Simulation summary

[DFT (r2SCAN)] Ti13Re3Pt16N6 (Pm-3m), (100) surface, another cut: surface energy γ = 2.2 J/m^2
[DFT (r2SCAN)] CuAl2PN4 (Pmn2_1): heat of formation = -1.0 eV per atom
[hybrid DFT (HSE06)] CsGaS2-mC16 (C2/c): calculated E_g = 4.2 eV
[r2SCAN+rVV10] InGeI3 (Pnma): D_calc = 5.26 g/cm3, formation energy with respect to competing phases = 107 meV per atom, atomisation energy per atom = 2.60 eV per atom
[DFT (r2SCAN)] LaYI2Cl4 (103) (Amm2): surface energy γ = 0.1 J/m^2
[r2SCAN+rVV10] LiMgGa3SiTe2Se6 (P1): cell volume per atom = 26 Å³ per atom
[r2SCAN+rVV10] Tl2ThTe3 (Pnma): heat of formation = -0.9 eV per atom
[r2SCAN+rVV10] Ag2HgGeSe3S (Cm): lowest energy change on exchanging the positions of two dissimilar atoms = 0.08 eV
[r2SCAN+rVV10] Na2Ba3O4 (R-3m): shear modulus = 37 GPa, Young's modulus E = 95 GPa
[DFT (r2SCAN)] YFe2Co5B2 (Cmmm) (remark: the magnetic order is undecided): net spin moment = 0.0 μ_B/atom
[DFT (r2SCAN)] GeSeS (I2_12_12_1): ε_elec from r2SCAN = 6.19
[DFT (r2SCAN)] Hf2Zr7InC8Sb (R3m): heat of formation = -0.9 eV per atom